GGA-PBEsol predicts that the (100) facet of Si3C2Ge (I-4m2) (film 6.5 angstroms in thickness) has a surface energy of 1.39 J/m^2.
GGA-PBE gives the (11-20) facet of WC-type NbN (film 8.9 angstroms in thickness) a surface energy of 2.85 J/m^2.
MACE-MPA-0 (machine-learned potential) predicts that the (100) facet of Cd5S2Se2Te (I-4m2) (film 8.6 angstroms in thickness) has a surface energy of 0.25 J/m^2.
SevenNet-l3i5 (machine-learned potential) predicts that the (10-10) surface of Au5CuSn6 (P-3m1) (3.7 Å film) has a surface energy of 0.30 J/m^2.
GGA-PBEsol predicts that the (010) surface of HfZrO4 (Pc) (10.1 Å film) (remark: doubtful: it includes the strain energy of another functional's geometry) has a surface energy of 1.91 J/m^2.
MACE-MPA-0 (machine-learned potential) gives the (100) surface of ZrTiO4 (C2/m) (6.1 Å film) a surface energy of 0.52 J/m^2.
DFT-LDA gives the (010) facet of BiSb3Se2Te4 (Cm) (film 8.4 angstroms in thickness) (remark: doubtful: it includes the strain energy of another functional's geometry) a surface energy of 0.42 J/m^2.
MACE-MPA-0 (machine-learned potential) predicts that the (100) facet of FeNi (P4/nmm) (film 5.0 angstroms in thickness) has a surface energy of 2.45 J/m^2.
GGA-PBEsol gives the (11-20) facet of Sn2ZnNiMg2 (R3m) (film 6.5 angstroms in thickness) a surface energy of 0.99 J/m^2.
r2SCAN meta-GGA gives the (100) facet of SnNi3 (Pmmn) (film 4.2 angstroms in thickness) a surface energy of 1.52 J/m^2.
GGA-PBEsol predicts that the (100) surface of VMoGe4 (P21/m) (12.6 Å film) has a surface energy of 1.98 J/m^2.
DFT-LDA gives the (110) facet of AgW4 (I4/mmm) (film 9.1 angstroms in thickness) (remark: doubtful: it includes the strain energy of another functional's geometry) a surface energy of 2.84 J/m^2.
DFT-LDA predicts that the (11-20) surface of NiAs-type NiTe (P63/mmc) (7.9 Å film) has a surface energy of 0.74 J/m^2.
r2SCAN meta-GGA gives the (001) facet of BiNaO2 (P2_1/m) (film 12.9 angstroms in thickness) (remark: doubtful: the cells may differ in a second way, such as a distortion that only some of them made, so their differences needn't come from the stated change) a surface energy of -0.54 J/m^2.
GGA-PBEsol predicts that the (111) facet of CaF2-type Al2Pt (film 17.0 angstroms in thickness) has a surface energy of 1.31 J/m^2.
PET-OMAD-S (machine-learned potential) gives the (010) facet of TiGeSi (Fdd2) (film 6.5 angstroms in thickness) a surface energy of 1.87 J/m^2.
SevenNet-0 (machine-learned potential) gives the (100) surface of MnP-type PdSi (Pnma) (5.5 Å film) a surface energy of 1.00 J/m^2.
r2SCAN meta-GGA gives the (110) facet of ReMoS2Te2 (Imm2) (film 10.2 angstroms in thickness) (remark: doubtful: it includes the strain energy of another functional's geometry) a surface energy of 0.45 J/m^2.
GGA-PBE gives the (10-10) facet of wurtzite AlP (P6_3mc) (film 6.7 angstroms in thickness) (remark: doubtful: it includes the strain energy of another functional's geometry) a surface energy of 0.77 J/m^2.
GGA-PBE gives the (110) facet of AlCuTi2 (Pmmm) (film 9.3 angstroms in thickness) a surface energy of 1.71 J/m^2.
r2SCAN meta-GGA gives the (001) facet of Pd4Se (P-42_1c) (film 5.6 angstroms in thickness) (remark: doubtful: it includes the strain energy of another functional's geometry) a surface energy of 1.03 J/m^2.
r2SCAN meta-GGA gives the (001) facet of CrB-type CaSi (film 7.7 angstroms in thickness) (remark: doubtful: it includes the strain energy of another functional's geometry) a surface energy of 0.85 J/m^2.
SevenNet-l3i5 (machine-learned potential) gives the (10-10) surface of CoCu (P-3m1) (8.6 Å film) a surface energy of 1.88 J/m^2.
r2SCAN meta-GGA gives the (010) facet of GaAlScN3 (C2/c) (film 9.3 angstroms in thickness) (remark: doubtful: it includes the strain energy of another functional's geometry) a surface energy of 1.98 J/m^2.